DFT results

Crystal & Space group & System & Functional & Remark & Energy relative to the Cm ordering with 50% unlike pairs [meV/atom] \\
\hline
ordered WS0.75Se1.25 & Cm, monoclinic & Cm ordering, 55% unlike pairs & GFN1-xTB (tight binding) & - & -1.350 \\
SnSSe & Cm & Cm order with 42% unlike pairs & PBE0 & doubtful: it includes the strain energy of another functional's geometry & 0.249 \\